Calculated properties

[hybrid DFT (HSE06)] orthorhombic Sb2Se3 (Pnma), As on Se's site, on the 4c site with 5 Sb neighbours at a mean 3.00 Å: minimum As–Se interatomic distance in charge state +5 = 2.38 Å, arsenic displacement from the lattice site in the +5 charge state = 2.17 Å, minimum As–Sb interatomic distance in charge state -1 = 2.62 Å, arsenic displacement from the lattice site in the -1 charge state = 0.04 Å